Computed values

G0W0@HSE06 run on magnesium bismuthate (Bi2MgO6) (No. 136), start: HSE06 finished: min. E_g^dir (G0W0, HSE06 start) = 1.59 eV, excess of the smallest direct quasiparticle bandgap over the fundamental one in one-shot GW from HSE06 = 0.00 eV [measured: optical gap = 1.8 eV (diffuse reflectance)]